crystal & system & theory & remark & result \\
\hline
a-SiO$_2$ with an OH site density of 4.1 sites/nm² & reaction O-H* + RuO4 → O-RuO3(OH)* at a full inhibitor layer of 2,2,6,6-tetramethyl-3,5-heptanedione (enol) (bound by Hthd + OH* → C11H19O2* + H2O; 1.4 per nm²), less one molecule per cell,, surface cell area 1.45 nm², p = 10 Pa & transition-state theory on r²SCAN+rVV10 & not checked against measurements; one patch of a glass that a learned potential made; the slab has a lower form; with estimated vibrations & lg(A/s⁻¹) for the forward reaction of the adsorbed reactant, T = 250 °C 11.2; log k (base 10, k in s⁻¹) for the surface reaction from the adsorbed state at 250 °C 0.4 \\
aqueous-phase Si–C scission by HF$_2$⁻ in the Si(OH)$_3$-CH$_2$SiH$_3$ cluster model of SiC or SiCO & 1 further explicit water, etchant at 1 mol/L, associative path & ωB97M-V/SMD//B3LYP-D4 & this method missed its lab check; B3LYP-D4 and ωB97M-V disagree, so the saddle may be misplaced; with so few waters the separated reactants lie too high, so the etchant seems too reactive & gas-phase electronic term ΔE‡_gas of the Gibbs energy of activation at 25 °C -4.8 kJ/mol; continuum solvation contribution to the Gibbs energy of activation at 25 °C 84.8 kJ/mol; zero-point vibrational energy (ZPVE) contribution to the Gibbs energy of activation at 25 °C 4.7 kJ/mol; thermal enthalpy component of the free energy barrier at 25 °C -0.1 kJ/mol; entropy term (-TΔS) of the free energy barrier at 25 °C 50.4 kJ/mol \\
gaseous Zn(OH)2⁺ & doublet, cation of: dihydroxozinc & ωB97X-D3(BJ) & - & ZPVE 0.649 eV; smallest harmonic wavenumber 122 1/cm; highest harmonic vibrational frequency 3852 1/cm \\
low-density a-InGaZnO$_4$ (ρ = 4.75 g/cm³) & Ga atom (neighbours O at 1.84, 1.86 and 1.88 Å; H at 1.58 Å; nearest metal Ga at 3.22 Å; 1.58 Å from the defect) at an O vacancy holding one H (charge -1; as H on metal; the missing O was bonded to 2 In and 1 Ga; nearest metals Ga at 1.6 Å, In at 2.3 Å, Ga at 3.3 Å, In at 3.6 Å and In at 3.7 Å) & LAK on r²SCAN geometries & such values missed their lab check; a learned potential made the glass; metals trap two of the electrons, and in HSE06 such forms are almost never as stable as charge +1 & ⁷¹Ga C_Q -9.4 MHz; quadrupolar asymmetry parameter η$_Q$ 0.71 \\